* HfZr2 [P6/mmm], -1.5% (0001) biaxial strain, out-of-plane dimension fixed: r²SCAN+SOC DOS near EF (about ±0.2 eV) 0.679 states/eV per atom, mean magnitude of the group velocity on the Fermi surface 4.007 10⁵ m/s, E_strained − E_unstrained 8.474 meV/atom, mean in-plane stress σ∥ (positive = tensile) -4.113 GPa
* CoIn2 [P4/mmm]: DFT (PBEsol) DOS near EF (about ±0.2 eV) 0.680 states/eV per atom, mean magnitude of the group velocity on the Fermi surface 4.784 10⁵ m/s, G_VRH 53.19 GPa, Hill Young's modulus EH 136.2 GPa, single-crystal elastic constant C11 185.9 GPa, single-crystal elastic constant C12 41.00 GPa
* CaAg2 [Imma], (010) biaxial strain, ε = -3%: DFT (PBEsol) DOS near EF (about ±0.2 eV) 0.388 states/eV per atom, E_strained − E_unstrained 17.66 meV/atom, mean in-plane stress σ∥ (positive = tensile) -4.412 GPa
* MoWO5 [I4mm]: optB88-vdW+U DOS near EF (about ±0.2 eV) 0.414 states/eV per atom
* Ru2Al3 [I4/mmm]: PBEsol+SOC DOS near EF (about ±0.2 eV) 0.290 states/eV per atom
* Mn4GaAl [Cmmm], -3.6% biaxial strain in the (001) plane: r²SCAN+rVV10 DOS near EF (about ±0.2 eV) 0.914 states/eV per atom, E_strained − E_unstrained 48.33 meV/atom, mean in-plane stress σ∥ (positive = tensile) -20.81 GPa
* Ti2SiGe [Amm2]: LAK DOS near EF (about ±0.2 eV) 0.361 states/eV per atom, mean magnitude of the group velocity on the Fermi surface 2.945 10⁵ m/s
* Ag7P [Fm-3m]: MS2 (remark: doubtful) DOS near EF (about ±0.2 eV) 0.288 states/eV per atom
* ZrSi2CGe2 [Imm2], (100) biaxial strain, ε = -3%: v2-sregTM DOS near EF (about ±0.2 eV) 0.331 states/eV per atom
* YAu3B2 [P6/mmm], on the lattice of YIr3B2: hybrid DFT (HSE06) DOS near EF (about ±0.2 eV) 0.388 states/eV per atom
* HfTiCu [P4/mmm]: BEEF-vdW (remark: doubtful: the average over energy may be far from the value at the Fermi level itself, and can even change the other way) DOS near EF (about ±0.2 eV) 0.606 states/eV per atom
* VS2 (vanadium disulfide) [R-3m], (0001) biaxial strain, ε = +0.8%: PBEsol+SOC DOS near EF (about ±0.2 eV) 0.668 states/eV per atom, maximum atom-resolved spin moment 0.332 Bohr magnetons, maximum absolute site-resolved orbital moment m_orb 0.004 Bohr magnetons
* Heusler FeCo2Ga: DFT (r2SCAN) DOS near EF (about ±0.2 eV) 0.399 states/eV per atom, mean magnitude of the group velocity on the Fermi surface 4.906 10⁵ m/s, spin polarization around the Fermi energy -7.76 %, maximum atom-resolved spin moment 2.961 Bohr magnetons
* BaPb2MgO [P4/mmm]: DFT (PBEsol) DOS near EF (about ±0.2 eV) 0.393 states/eV per atom, G_VRH 22.73 GPa, Hill Young's modulus EH 58.81 GPa, single-crystal elastic constant C11 87.30 GPa, single-crystal elastic constant C12 28.19 GPa, single-crystal elastic constant C13 18.31 GPa
* TiAs (titanium arsenide) [P-6m2], -3% (0001) biaxial strain, out-of-plane dimension fixed: DFT (LDA) DOS near EF (about ±0.2 eV) 1.141 states/eV per atom, mean magnitude of the group velocity on the Fermi surface 2.348 10⁵ m/s, spin polarization around the Fermi energy -13.19 %, maximum atom-resolved spin moment 0.492 Bohr magnetons, E_strained − E_unstrained 24.81 meV/atom, mean in-plane stress σ∥ (positive = tensile) -8.222 GPa
* Ti2ZnGe [P4/mmm]: DFT (PBEsol) DOS near EF (about ±0.2 eV) 0.695 states/eV per atom, mean magnitude of the group velocity on the Fermi surface 3.757 10⁵ m/s, G_VRH 72.55 GPa, Hill Young's modulus EH 184.2 GPa, single-crystal elastic constant C11 194.7 GPa, single-crystal elastic constant C12 92.62 GPa
* Y2SbTe [P4/mmm], on the lattice of In2SbTe: DFT (PBEsol) DOS near EF (about ±0.2 eV) 0.372 states/eV per atom, mean magnitude of the group velocity on the Fermi surface 7.247 10⁵ m/s, ħω_p (directional average) 4.431 eV, ωp (basal plane) 4.389 eV, Drude plasma frequency for light polarized along c 4.515 eV, direction-averaged ρλ 19.26 10⁻¹⁶ Ω m²
* SrMgAgSn2 [I-4m2], -1.5% uniaxial strain along [001]: DFT (PBEsol) DOS near EF (about ±0.2 eV) 0.221 states/eV per atom, E_strained − E_unstrained 1.540 meV/atom, uniaxial stress σ (positive in tension) -1.215 GPa
* HfZrZnIn [P4mm], in the unit cell of HfTiZnIn: hybrid DFT (HSE06) DOS near EF (about ±0.2 eV) 0.681 states/eV per atom, mean magnitude of the group velocity on the Fermi surface 3.582 10⁵ m/s
* TiSe [P63/mmc], +1% uniaxial strain along [0001], other dimensions held: DFT (LDA) DOS near EF (about ±0.2 eV) 0.577 states/eV per atom, mean magnitude of the group velocity on the Fermi surface 2.488 10⁵ m/s, E_strained − E_unstrained 1.282 meV/atom, uniaxial stress σ (positive in tension) 2.650 GPa
* Ru2CuAl3 [Cmmm]: DFT (r2SCAN) DOS near EF (about ±0.2 eV) 0.299 states/eV per atom
* CaZnAl [P4/nmm]: DFT (PBEsol) DOS near EF (about ±0.2 eV) 0.495 states/eV per atom, direction-averaged ρλ 14.09 10⁻¹⁶ Ω m², resistivity–mean free path product in the basal plane 10.88 10⁻¹⁶ Ω m²
* SrCdSn [P63mc]: DFT (PBEsol) DOS near EF (about ±0.2 eV) 0.106 states/eV per atom, G_VRH 31.27 GPa, Hill Young's modulus EH 75.52 GPa, single-crystal elastic constant C11 92.43 GPa, single-crystal elastic constant C12 34.56 GPa, single-crystal elastic constant C13 23.28 GPa
* Y2NiAg [Amm2], +6.75% shear strain between [001] and [100]: DFT (PBEsol) DOS near EF (about ±0.2 eV) 0.664 states/eV per atom, mean magnitude of the group velocity on the Fermi surface 3.899 10⁵ m/s, E_strained − E_unstrained 8.502 meV/atom, shear component of the stress tensor 1.897 GPa
* BaScMg [Imma]: HSE12s (remark: doubtful: the average over energy may be far from the value at the Fermi level itself, and can even change the other way) DOS near EF (about ±0.2 eV) 0.977 states/eV per atom
* Hf2WAg [P4/mmm]: HISS DOS near EF (about ±0.2 eV) 0.594 states/eV per atom, mean magnitude of the group velocity on the Fermi surface 4.886 10⁵ m/s
* Sc3C2 [R-3c]: DFT (r2SCAN) DOS near EF (about ±0.2 eV) 0.650 states/eV per atom
* In3BN2P2 [P-4m2]: AM05 DOS near EF (about ±0.2 eV) 0.118 states/eV per atom
* In2Al [P4/mmm]: hybrid DFT (HSE06) DOS near EF (about ±0.2 eV) 0.420 states/eV per atom
* MnAg8 [I4/mmm]: DFT (r2SCAN) (remark: not the ground state) DOS near EF (about ±0.2 eV) 0.309 states/eV per atom, spin polarization around the Fermi energy -16.36 %, maximum atom-resolved spin moment 4.496 Bohr magnetons
* VZn3 [Fm-3m]: DFT (r2SCAN) DOS near EF (about ±0.2 eV) 0.401 states/eV per atom, mean magnitude of the group velocity on the Fermi surface 4.641 10⁵ m/s, spin polarization around the Fermi energy 47.18 %
* MoWAl [Cmcm]: vdW-DF2 DOS near EF (about ±0.2 eV) 0.603 states/eV per atom